Calculated properties

1. WH2(CH3)4···BH2CH3 product complex formed by gas-phase ligand exchange between WH(CH3)5 and BH3, singlet state: r2SCAN-D4//ωB97X-D3(BJ) (remark: not checked against measurements) relative enthalpy at 298 K (vs. separated reactants) -158.4 kJ mol⁻¹
2. gas-phase adduct of Mo(C6H6)(CO)2 with CH3OH preceding oxidative addition to form MoH(C6H6)(CH3O)(CO)2, singlet state: PBE0-D3(BJ)//ωB97X-D3(BJ) (remark: not checked against measurements) relative enthalpy at 298 K (vs. separated reactants) -85.1 kJ mol⁻¹
3. pre-abstraction complex for CoH(PF3)4 + H → Co(PF3)4 + H2 (gas phase), doublet state: PBE0-D3(BJ)//ωB97X-D3(BJ) (ωB97X-V for some structures) (remark: not checked against measurements) relative enthalpy at 298 K (vs. separated reactants) -70.7 kJ mol⁻¹
4. pre-abstraction complex for Ga(CH3)3 + Br → Ga(CH2)(CH3)2 + HBr (gas phase), doublet state: r2SCAN-D4//ωB97X-D3(BJ) (remark: not checked against measurements) relative enthalpy at 298 K (vs. separated reactants) -138.8 kJ mol⁻¹
5. SnH3(CH3)···AlH2(CH3) product complex formed by gas-phase ligand exchange between SnH2(CH3)2 and AlH3, singlet state: ωB97M-V//ωB97X-D3(BJ) (remark: not checked against measurements) relative enthalpy at 298 K (vs. separated reactants) -51.3 kJ mol⁻¹
6. reactant complex of the gas-phase reaction MoH2Cp2 + Si(OCH3)(OSiH3)3 → MoH2(CH3O)Cp + Si(OSiH3)3(cyclo[CHCHCHCHCH]), singlet; second reactant: a molecular model of a methoxy group; surface modeled: silica: PBE0-D3(BJ)//ωB97X-D3(BJ) (remark: not checked against measurements) relative enthalpy at 298 K (vs. separated reactants) -30.7 kJ mol⁻¹
7. reactant complex of the gas-phase protolysis TaH3Cp2 + HBr → TaH2Cp2Br + H2, singlet state: ωB97M-V//ωB97X-D3(BJ) (remark: not checked against measurements) relative enthalpy at 298 K (vs. separated reactants) -28.2 kJ mol⁻¹
8. intermediate minimum on the potential energy surface for the gas-phase ligand exchange Rh(CH3)3F3 + Al(CH3)3 → Rh(CH3)4F2 + Al(CH3)2F, doublet, whose only reacting bonds are the old Al-C and the new Al-F, off the path: PW6B95-D3(BJ)//ωB97X-D3(BJ) (remark: not checked against measurements; a species has a lower, rearranged form) relative enthalpy at 298 K (vs. separated reactants) -263.8 kJ mol⁻¹